First-principles data

formula & space group & system & method & remark & result \\
\hline
Y2ZnAl & Amm2 & neutral Y interstitial, 24-atom cell & BEEF-vdW & - & density of states within about 0.4 eV of the Fermi energy 0.917 states/eV per atom \\
Ca2AgIn8 & P4/mmm & - & r²SCAN & - & density of states within about 0.4 eV of the Fermi energy 0.409 states/eV per atom \\
Ti₂NbCo₆Al₃ & Pmm2 & tantalum at the titanium position (next to 4 Al and 8 Co), 1 out of 8 & BLYP & - & density of states within about 0.4 eV of the Fermi energy 0.813 states/eV per atom \\
MgY2CoC & P4/mmm & Mn substituting for Co, 1 in 6 & GGA-PBEsol & - & density of states within about 0.4 eV of the Fermi energy 0.567 states/eV per atom \\
Pt₂Si₃ & P6₃/mmc & bismuth at the silicon position (6-fold site), 16.7% Bi substitution & LDA (VWN) & - & density of states within about 0.4 eV of the Fermi energy 0.381 states/eV per atom \\
Ti₄ZnN₃ & P6₃/mmc & - & WC & - & density of states within about 0.4 eV of the Fermi energy 0.476 states/eV per atom \\
L12 Ni₃Ge & - & arsenic at the germanium position, 12.5% As substitution & GGA-PBEsol & doubtful: the average over energy may be far from the value at the Fermi level itself, and can even change the other way & density of states within about 0.4 eV of the Fermi energy 0.634 states/eV per atom \\
Mg4Pd3In & P4/mmm & Ag substituting for Mg, 1 in 16 & r²SCAN & - & density of states within about 0.4 eV of the Fermi energy 0.314 states/eV per atom \\
RhPt₂ & I4/mmm & neutral vacancy on the platinum sublattice, 27 atoms/cell & r²SCAN & - & density of states within about 0.4 eV of the Fermi energy 1.466 states/eV per atom \\
CrPd₉Ag₂ & P4/mmm & copper at the palladium position (site 1 of 4), 1 out of 18 & HISS & not the ground state & density of states within about 0.4 eV of the Fermi energy 0.364 states/eV per atom; spin polarisation of the electronic states near the Fermi level 23.91 %; net spin magnetic moment per cell 4.871 μ_B; largest atomic spin magnetic moment 3.666 μ_B \\
Pt₂CuGa & P4/mmm & gold at the platinum position, 25% Au substitution & r²SCAN+SOC & - & density of states within about 0.4 eV of the Fermi energy 0.249 states/eV per atom \\
Fe₈Co₄Si₃Ge & P4̄3m & - & r²SCAN & - & density of states within about 0.4 eV of the Fermi energy 0.554 states/eV per atom; spin polarisation of the electronic states near the Fermi level -17.61 %; largest atomic spin magnetic moment 2.848 μ_B; Fe₂CoGe–Fe₂CoSi mixing energy (F4̄3m endmembers as reference) 3.265 meV/atom \\
Ti₂Pd₃Te₈Se₂ & P3m1 & zirconium at the titanium position (next to 3 Se and 3 Te), 1 out of 6 & r²SCAN+D3(BJ) & - & density of states within about 0.4 eV of the Fermi energy 0.543 states/eV per atom \\
infinite-layer CaCuO₂ & - & germanium at the copper position, 1 out of 8 & r²SCAN & - & density of states within about 0.4 eV of the Fermi energy 0.128 states/eV per atom \\
TaTi2Sn2Se10 & P3m1 & neutral Se-on-Sn antisite (site 2 of 2), 45-atom cell & SCAN+rVV10 & - & density of states within about 0.4 eV of the Fermi energy 0.291 states/eV per atom \\
Ca5In & P4/mmm & Ag substituting for In, 1 in 4 & mBEEF & - & density of states within about 0.4 eV of the Fermi energy 0.837 states/eV per atom \\